Simulation summary

## monoclinic Mg2BN2Br [C2/c], electron transport
HSE06 + SOC results
absolute Seebeck coefficient S(T = 300 K) at doping level N = 1e+18 cm⁻³: -357 uV/K
absolute Seebeck coefficient S(T = 300 K) at doping level N = 1e+19 cm⁻³: -171 uV/K
absolute Seebeck coefficient S(T = 300 K) at doping level N = 1e+20 cm⁻³: -49 uV/K

## BaGa2SiS6 [P1]
DFT (r2SCAN) results
remark: signs depend on the cell's orientation
piezoelectric tensor component e11: 0.15 C m⁻²
piezoelectric tensor component e12: 0.03 C m⁻²
piezoelectric tensor component e13: 0.06 C m⁻²
piezoelectric tensor component e14: -0.10 C m⁻²
piezoelectric tensor component e15: -0.21 C m⁻²
piezoelectric tensor component e16: 0.05 C m⁻²

## YAu2 [I4/mmm]
DFT (r2SCAN) results
energy below which phonons contribute half of the electrical resistivity at 77 K: 8.2 meV

## monoclinic MnSn(PO4)2 [P21/m]
r2SCAN+U results
rms displacement of Mn along the a axis at 298 K: 0.090 Å
square root of the b-axis mean-square displacement of Mn at 298 K: 0.087 Å
rms thermal displacement of Mn atoms parallel to c at 298 K: 0.091 Å
rms displacement of Sn along the a axis at 298 K: 0.074 Å
square root of the b-axis mean-square displacement of Sn at 298 K: 0.067 Å
rms thermal displacement of Sn atoms parallel to c at 298 K: 0.076 Å

## rhombohedral CrSb3(PO4)6 [R3]
r2SCAN+U results
Cr-projected ⟨ω_ph⟩: 324 1/cm
Sb-projected ⟨ω_ph⟩: 248 1/cm
P-projected ⟨ω_ph⟩: 653 1/cm
O-projected ⟨ω_ph⟩: 525 1/cm

## rhombohedral As2Se2S [R3m]
r2SCAN+rVV10 results
formation energy: -0.07 eV/atom

## tetragonal aluminium antimonide (AlSb) [P42/mnm], electron transport
r2SCAN + SOC results
remark: The undoped crystal's own electrons and holes change the coefficient by 10 μV/K or more up to 10¹⁸ per cm³ at 900 K, and the second set's often at heavier doping and lower temperature too. Those values hang on the gap, and on giving electrons and holes the same relaxation time. r2SCAN usually makes a gap too narrow. HSE06 gives these bands a gap of 1.12 eV
maximum S²σ/τ at 300 K: 13 ×10¹⁰ W/(m K² s)
maximum S²σ/τ at 600 K: 45 ×10¹⁰ W/(m K² s)
maximum S²σ/τ at 900 K: 86 ×10¹⁰ W/(m K² s)

## triclinic CaAg2ZnF8 [P-1]
DFT (r2SCAN) results
isochoric specific heat capacity (298 K): 0.559 J g⁻¹ K⁻¹